compound	space group	system	method	remark	energy of formation [eV per atom]	measured
TaNb2BiO10	Amm2	-	optB88-vdW	doubtful: it includes the strain energy of another functional's geometry	-2.2	-
Ga5AlP6	P3m1	-	DFT-PBE	-	-0.4	-
CsC8	Fddd	-	DFT-PBE	-	-0.2	CsC8 (phase not stated): formation enthalpy -20.2 kcal/mol, or -0.0973 eV/atom (298 K)
PdInSi	I4mm	-	PET-OMat-S (machine-learned potential)	-	-0.1	-
Eu6Os7Ga16	Fm-3m	-	PBE+U	-	-0.2	-
GeSi3C3Sn	P3m1	-	PET-OMAD-S (machine-learned potential)	-	0.3	-
Ni6BSi2	P-62m	-	PET-OMat-S (machine-learned potential)	-	-0.5	-
Pb3S2Se	I4/mmm	-	DFT (LDA)	-	-0.6	-
GeZrTiO6	P3m1	-	DFT-PBE	-	-2.4	-
LaAgTa2O7	I-4m2	-	SevenNet-l3i5 (machine-learned potential)	-	-2.7	-
quartz-type germania	-	-	DFT-PBE	-	-1.6	formation enthalpy -552.3 kJ/mol (hexagonal, 298 K)
La2CdGa	Amm2	-	RPBE	-	-0.4	-
Bi4PO4Br	C2/m	-	SevenNet-0 (machine-learned potential)	-	-0.9	-
Sc2Ru3Cu3C2	P-4m2	-	revPBE	doubtful: it includes the strain energy of another functional's geometry	-0.1	-
Hg2SnBr6	-	isolated sheet	PBE+D3(BJ)	doubtful: it includes the strain energy of another functional's geometry	-0.7	-
scandium aluminate (ScAlO3)	R3m	-	DFT-PBE	-	-3.2	-